First-principles data

hcp Ru asymmetric GB, 61°, (1 -1 0 1)/(8 -3 -5 -7)
functional: r²SCAN
remark: not checked against measurements
grain boundary energy: 2.14 J/m²